K2HgCl4 in C2/m, (001) surface, 13.8 Å film; DFT (LDA) (remark: doubtful: it includes the strain energy of another functional's geometry); surface formation energy 0.13 J/m^2
Cu5Mg(100) slab in C2/m, no. 12, 7.8 Å thick film; WC; work function φ 4.30 eV
RuPdF6 in R-3, no. 148; r2SCAN+rVV10; largest atomic spin magnetic moment 1.386 Bohr magnetons
Ir3Si2 in P-3m1, no. 164; optB86b-vdW; D(E) averaged from about 0.2 eV below to about 0.2 eV above EF 0.204 states/eV per atom
SnAl2Te in I-42d, no. 122; DFT-r2SCAN; elastic stiffness c44 33.12 GPa; Voigt-Reuss-Hill Poisson ratio ν_VRH 0.262; longitudinal sound speed in the polycrystalline material 4.466 km s⁻¹; shear sound speed (polycrystalline) 2.535 km s⁻¹; elastic Debye temperature θD 269.1 K
Al4V5(110) slab in I4/mmm, no. 139, 18.4 Å thick film; DFT (LDA); calculated VBM–CBM gap 0.00 eV
ZnNiRuHf in Pmmm, no. 47, Ti-on-Hf substitution (Ti_Hf), 25% Ti substitution; HSE12; D(E) averaged from about 0.4 eV below to about 0.4 eV above EF 0.157 states/eV per atom
ordered MgGe0.5Si0.5O3(010) slab in P21/c, no. 14, 5.0 Å thick film; DFT-r2SCAN; ionization energy 6.33 eV
Ga3Pd2Y3Ge(10-10) slab in P-62m, no. 189, 19.1 Å thick film; DFT-PBEsol; calculated VBM–CBM gap 0.00 eV
Co2Se3 in R-3c, no. 167; SevenNet-0 (machine-learned potential); polycrystalline shear modulus in the Voigt-Reuss-Hill approximation 28.36 GPa; Young's modulus (Voigt–Reuss–Hill average) 77.98 GPa; elastic stiffness c11 148.5 GPa; elastic stiffness c12 81.27 GPa; elastic stiffness c13 89.54 GPa; elastic stiffness c33 120.7 GPa
InGa3AlN5 in R3m, neutral N vacancy (site 3 of 5), 40-atom cell; DFT-r2SCAN (remark: doubtful); total spin moment ms of the cell 0.250 Bohr magnetons; largest atomic spin magnetic moment 0.016 Bohr magnetons
Zr2CaTeO8 in Cmmm, no. 65, P-on-O substitution (P_O) (next to 1 Ca, 1 O and 2 Zr), 12.5% P substitution; DFT-r2SCAN (remark: doubtful); largest atomic spin magnetic moment 0.565 Bohr magnetons